First-principles data

## andalusite (Al2SiO5)
r²SCAN results
largest eigenvalue of κ_lat (r2SCAN, phonon BTE, T = 300 K): 14.72 W/mK

## CsLiCdTe2 (I-4m2, no. 119)
r²SCAN+rVV10 results
largest eigenvalue of κ_lat (r2SCAN, phonon BTE, T = 300 K): 1.49 W/mK

## SrZn2O3 (Cmc21), temperature: 300
r²SCAN results
largest eigenvalue of κ_lat (r2SCAN, phonon BTE, T = 300 K): 5.22 W/mK
κ_L (avg., isotopically pure, 300 K, r2SCAN-BTE): 4.56 W/mK
four-phonon scattering fraction for heat-carrying modes at room temperature from the Boltzmann transport equation with r2SCAN: 8.9 %
phonon mean free path at which the normalized cumulative κ_L reaches 0.5 (BTE with r2SCAN, T = 300 K): 14.9 nm
a-axis lattice thermal conductivity at room temperature (r2SCAN, phonon BTE): 3.51 W/mK
lattice thermal conductivity along the b axis at room temperature (BTE, r2SCAN): 4.79 W/mK

## MgHgS2 (P-4m2, no. 115)
r²SCAN results
largest eigenvalue of κ_lat (r2SCAN, phonon BTE, T = 300 K): 3.07 W/mK

## Zn2Ge3O8 (P4332, no. 212)
r²SCAN results
largest eigenvalue of κ_lat (r2SCAN, phonon BTE, T = 300 K): 10.97 W/mK

## Sc2TeSe2 (Immm, no. 71)
r²SCAN results
largest eigenvalue of κ_lat (r2SCAN, phonon BTE, T = 300 K): 7.41 W/mK

## Ga2SnTe (I-42d, no. 122)
r²SCAN+rVV10 results
largest eigenvalue of κ_lat (r2SCAN, phonon BTE, T = 300 K): 9.71 W/mK

## Mg4CdSe5 (P3m1, no. 156)
r²SCAN results
largest eigenvalue of κ_lat (r2SCAN, phonon BTE, T = 300 K): 10.94 W/mK
relative increase in r²SCAN κ_lat at room temperature on removing phonon-isotope scattering: 6.74 %

## LiMgAlH6 (P321, no. 150)
r²SCAN results
largest eigenvalue of κ_lat (r2SCAN, phonon BTE, T = 300 K): 11.87 W/mK

## zircon scandium vanadate
r²SCAN results
largest eigenvalue of κ_lat (r2SCAN, phonon BTE, T = 300 K): 3.98 W/mK

## wurtz-stannite Cu2HgSiS4
r²SCAN results
largest eigenvalue of κ_lat (r2SCAN, phonon BTE, T = 300 K): 1.70 W/mK

## HgCd4Te5 (I-4, no. 82), temperature: 300
r²SCAN+rVV10 results
largest eigenvalue of κ_lat (r2SCAN, phonon BTE, T = 300 K): 1.46 W/mK
κ_L (avg., isotopically pure, 300 K, r2SCAN-BTE): 1.40 W/mK
four-phonon scattering fraction for heat-carrying modes at room temperature from the Boltzmann transport equation with r2SCAN: 31.6 %
phonon mean free path at which the normalized cumulative κ_L reaches 0.5 (BTE with r2SCAN, T = 300 K): 89.1 nm
a-axis lattice thermal conductivity at room temperature (r2SCAN, phonon BTE): 1.46 W/mK
lattice thermal conductivity along the b axis at room temperature (BTE, r2SCAN): 1.46 W/mK

## Al2Si2O7 (C2/c, no. 15)
r²SCAN+rVV10 results
largest eigenvalue of κ_lat (r2SCAN, phonon BTE, T = 300 K): 23.03 W/mK
relative increase in κ_ph at room temperature with all elements monoisotopic (r²SCAN including dispersion forces): 0.27 %

## RbNaTe (P4/nmm)
r²SCAN+rVV10 results
largest eigenvalue of κ_lat (r2SCAN, phonon BTE, T = 300 K): 2.14 W/mK

## MgZn4Se5 (I-4, no. 82), temperature: 300
r²SCAN+rVV10 results
largest eigenvalue of κ_lat (r2SCAN, phonon BTE, T = 300 K): 13.72 W/mK
κ_L (avg., isotopically pure, 300 K, r2SCAN-BTE): 13.89 W/mK
four-phonon scattering fraction for heat-carrying modes at room temperature from the Boltzmann transport equation with r2SCAN: 13.6 %
phonon mean free path at which the normalized cumulative κ_L reaches 0.5 (BTE with r2SCAN, T = 300 K): 232.1 nm
a-axis lattice thermal conductivity at room temperature (r2SCAN, phonon BTE): 13.72 W/mK
lattice thermal conductivity along the b axis at room temperature (BTE, r2SCAN): 13.72 W/mK

## ScGaO3 (C2/m, no. 12), temperature: 300
r²SCAN results
largest eigenvalue of κ_lat (r2SCAN, phonon BTE, T = 300 K): 32.15 W/mK
κ_L (avg., isotopically pure, 300 K, r2SCAN-BTE): 22.21 W/mK
four-phonon scattering fraction for heat-carrying modes at room temperature from the Boltzmann transport equation with r2SCAN: 3.7 %
phonon mean free path at which the normalized cumulative κ_L reaches 0.5 (BTE with r2SCAN, T = 300 K): 61.6 nm
a-axis lattice thermal conductivity at room temperature (r2SCAN, phonon BTE): 15.37 W/mK
lattice thermal conductivity along the b axis at room temperature (BTE, r2SCAN): 32.15 W/mK